Computed values

* L12 Ni₃Cr, neutral O in an interstitial position, 32-atom host supercell: DFT (PBEsol) largest host-atom relaxation distance 0.113 Å
* BiIn₂Mg (P4/mmm), neutral C in an interstitial position, 32-atom host supercell: DFT (r2SCAN) largest host-atom relaxation distance 0.507 Å
* Zn3STe2 (P63mc), neutral H interstitial, 36-atom cell: hybrid DFT (HSE06) largest host-atom relaxation distance 0.552 Å
* Y₈CP₃S₄ (R3̄m), neutral Y interstitial, 32-atom host supercell: DFT (r2SCAN) largest host-atom relaxation distance 0.896 Å
* Al₄Ni₃Pt (I4/mmm), neutral Al-on-Pt antisite defect, 32-atom host supercell: DFT (r2SCAN) largest host-atom relaxation distance 0.108 Å
* Zr4AsN2S (P-6m2), neutral S interstitial, 32-atom cell: DFT (r2SCAN) largest host-atom relaxation distance 0.417 Å
* NbTaO₅ (Pm), neutral Li in an interstitial position, 28-atom host supercell: DFT (PBEsol) largest host-atom relaxation distance 0.144 Å
* Al3PAsSb (C2221), neutral P interstitial, 24-atom cell: DFT (r2SCAN) largest host-atom relaxation distance 1.104 Å
* Cr (Im-3m), neutral Cr interstitial, 32-atom cell: DFT (r2SCAN) largest host-atom relaxation distance 0.970 Å
* AgYSrSe₃ (C2/m), neutral Ar in an interstitial position, 36-atom host supercell: hybrid DFT (HSE06) largest host-atom relaxation distance 1.637 Å
* MnCuCs₂Cl₆ (I4/mmm), neutral H in an interstitial position, 30-atom host supercell: DFT (r2SCAN) largest host-atom relaxation distance 0.536 Å
* Ag2AlAsS4 (P1), neutral He interstitial, 32-atom cell: DFT (r2SCAN) largest host-atom relaxation distance 1.304 Å
* BeV2O6 (C2), neutral V interstitial, 36-atom cell: hybrid DFT (HSE06) largest host-atom relaxation distance 1.615 Å
* BiNbTi₆ (Amm2), neutral missing Ti atom (site 2 of 4), 32-atom host supercell: DFT (r2SCAN) largest host-atom relaxation distance 0.323 Å
* NbTaC₂ (P6̄m2), neutral C interstitial, 32-atom host supercell: DFT (r2SCAN) largest host-atom relaxation distance 0.237 Å
* MnKSbI₆ (P312), neutral missing I atom, 27-atom host supercell: DFT (PBEsol) largest host-atom relaxation distance 1.008 Å
* ZnIr₇ (Fm3̄m), neutral C in an interstitial position, 32-atom host supercell: DFT (r2SCAN) largest host-atom relaxation distance 0.089 Å
* GaTi₈C₄ (I4/m), neutral C interstitial, 26-atom host supercell: DFT (r2SCAN) largest host-atom relaxation distance 0.312 Å
* Ga₃BN₂As₂ (Cm), neutral As interstitial, 32-atom host supercell: DFT (r2SCAN) largest host-atom relaxation distance 0.968 Å
* Ag₃LiI₄ (I4̄2m), neutral Li interstitial, 32-atom host supercell: DFT (r2SCAN) largest host-atom relaxation distance 0.181 Å
* SrRhGe2Si (I4mm), neutral Rh interstitial, 25-atom cell: DFT (r2SCAN) largest host-atom relaxation distance 0.397 Å
* NiCoFeMn (I4̄m2), neutral C in an interstitial position, 32-atom host supercell: DFT (PBEsol) largest host-atom relaxation distance 0.150 Å
* NiCo₂TiSi₂ (P2₁/m), neutral C in an interstitial position, 24-atom host supercell: DFT (r2SCAN) largest host-atom relaxation distance 0.195 Å
* Al₂TiHf (P4/mmm), neutral H in an interstitial position, 32-atom host supercell: DFT (r2SCAN) largest host-atom relaxation distance 0.078 Å
* In₂SeS (Imm2), neutral H in an interstitial position, 32-atom host supercell: r2SCAN+D3(BJ) largest host-atom relaxation distance 0.330 Å
* Al₇InN₈ (Cm), neutral N interstitial, 32-atom host supercell: DFT (r2SCAN) largest host-atom relaxation distance 0.849 Å
* alpha-Bi2SeO5 (Aem2), neutral Xe interstitial, 32-atom cell: r2SCAN+D3(BJ) largest host-atom relaxation distance 0.749 Å
* V₁₆SiC₄ (C2/m), neutral missing vanadium atom (site 2 of 6), 42-atom host supercell: DFT (r2SCAN) largest host-atom relaxation distance 0.172 Å
* NbTiC₂ (P4/mmm), neutral B in an interstitial position, 32-atom host supercell: DFT (r2SCAN) largest host-atom relaxation distance 0.281 Å
* ZrScBa₂O₆ (Fm3̄m), neutral Zr interstitial, 30-atom host supercell: DFT (r2SCAN) largest host-atom relaxation distance 1.042 Å
* CrSc₂H₆ (Fm3̄m), neutral Li in an interstitial position, 36-atom host supercell: DFT (r2SCAN) largest host-atom relaxation distance 0.310 Å
* AlIn₆PAs₆ (Imm2), neutral P interstitial, 28-atom host supercell: DFT (PBEsol) largest host-atom relaxation distance 1.215 Å